First-principles data

PbCaHf2O6 (space group P4/mmm)
functional: MACE-MPA-0 (machine-learned potential)
lowest ω_opt(Γ) (< 0 if imaginary): -183.1 cm⁻¹

fluorite calcium difluoride, biaxially strained by +0.5% in the (001) plane
functional: GGA-PBE
CBM effective mass: 0.55 m_e

TiTaRu2 (space group P4/mmm)
functional: GGA-PBE
atomic volume: 15 Å³/atom

MoCoNi (space group P3m1)
functional: PET-OMat-S (machine-learned potential)
Voigt–Reuss–Hill shear modulus: 51.56 GPa
Hill-averaged Young's modulus: 142.1 GPa
elastic stiffness c11: 276.0 GPa
elastic stiffness c12: 200.0 GPa
elastic stiffness c13: 102.9 GPa
elastic stiffness c33: 381.6 GPa

TiTa (space group Cmmm), uniaxial strain ε = +2.4% along [100]
functional: EAM (force field)
lowest ω_opt(Γ) (< 0 if imaginary): 75.25 cm⁻¹

Ta2TiVC4 (space group C2/m), uniaxial strain ε = -1.2% along [010]
functional: GGA-PBEsol
atomic volume: 10 Å³/atom

In3GaTeSe3 (space group Pm), biaxially strained by -2.25% in the (001) plane
functional: PBEsol+D3
CBM effective mass: 0.11 m_e

ScBiO3 (space group Pm-3m)
functional: r²SCAN
calculated min. direct gap: 1.382 eV